First-principles data

Q: What does DFT (r2SCAN) give for Al2AuMn [P4/mmm]?
A: The mean Bader effective charge QB of Mn is -0.51 e, the mean Bader effective charge QB of Au is -1.47 e and the mean Bader effective charge QB of Al is 0.99 e.

Task: estimate the DFT (r2SCAN) result for Mn5SiC [Cmcm].
Answer: ρ × λ (worst axis) 38.0 ×10⁻¹⁶ Ω m² and charge-current spin polarization Pj 31 %

Task: estimate the DFT (r2SCAN) result for CuHfGeAs [P4/nmm].
Answer: computed bandgap 0.00 eV

Task: estimate the DFT (r2SCAN) result for V4Mo3Fe [P4/mmm].
Answer: ρ × λ (worst axis) 23.1 ×10⁻¹⁶ Ω m²

Q: What does DFT (r2SCAN) give for TiCaSi2O7 [C2]?
A: The ΔHf is -3.21 eV/atom.

Q: What does DFT (r2SCAN) give for NbCoAl [P-62m]?
A: The perceptual lightness L* is 80, the a* value is 1, the CIELAB b* is -1 and the C*ab is 1.

Task: estimate the r2SCAN+rVV10 result for BiSbAs [C2/m].
Answer: mean Bader effective charge QB of Bi 0.39 e, mean Bader effective charge QB of Sb 0.09 e and mean Bader effective charge QB of As -0.48 e

Q: What does DFT (r2SCAN) give for AlNiPt2 [P4/mmm]?
A: The number of 5d electrons per platinum atom in filled states is 9.0, the Pt 5d-band center vs. EF (occupied states) is -3.88 eV, the number of 3d electrons per nickel atom in filled states is 8.8, the Ni 3d-band center vs. EF (occupied states) is -1.74 eV, the number of 3p electrons per aluminum atom in filled states is 2.2 and the Al 3p-band center vs. EF (occupied states) is -4.92 eV.